Computed values

Calculations on C10H10Cl2CoN2O2 in No. 15 with r²SCAN+rVV10 yield a magnetisation μ0M of 0.12 T. Calculations on LaMn4Se8 in No. 166 with r²SCAN+rVV10 yield a magnetisation μ0M of 0.53 T and a P(EF) of 100 %. With r²SCAN+rVV10, we obtain for Rb4U3PuTe8 in R-3m a magnetisation μ0M of 0.26 T and a P(EF) of 100 %. With r²SCAN+rVV10, we obtain for HfTi2Te4 in C2/m a magnetisation μ0M of 0.12 T and a P(EF) of 34 %. With DFT (r2SCAN), we obtain for Co2InNRu in No. 123 a magnetisation μ0M of 0.033 T and a P(EF) of -23 %. With r²SCAN+U, we obtain for Br6I2Na3U in No. 12 a magnetisation μ0M of 0.027 T. With r²SCAN+rVV10, we obtain for Rb3Y3PuS8 in R-3m a magnetisation μ0M of 0.11 T. Calculations on Li8O6Y in No. 148 with DFT (r2SCAN) yield a magnetisation μ0M of 0.082 T and a P(EF) of -99 %. Calculations on Ba2UPuO6 in I4/m with r²SCAN+U yield a magnetisation μ0M of 0.41 T. Calculations on Ni2Pt6Zn in No. 136 with DFT (r2SCAN) yield a magnetisation μ0M of 0.24 T and a P(EF) of -38 %. Calculations on C11H8FeN4O7 in No. 2 with r²SCAN+rVV10 yield a magnetisation μ0M of 0.13 T. With DFT (r2SCAN), we obtain for AuLa3Ni8 in No. 160 a magnetisation μ0M of 0.015 T and a P(EF) of -14 %. Calculations on Cs4EuSe9Sn3 in No. 146 with r²SCAN+rVV10 yield a magnetisation μ0M of 0.14 T. With DFT (r2SCAN), we obtain for Fe2V3W in No. 65 a magnetisation μ0M of 0.22 T and a P(EF) of 30 %. With r²SCAN+rVV10, we obtain for Cr2Te4Zr in No. 12 a magnetisation μ0M of 0.49 T and a P(EF) of 67 %. Calculations on LaMgCo2Ge2 in P4mm with DFT (r2SCAN) yield a magnetisation μ0M of 0.20 T and a P(EF) of 20 %.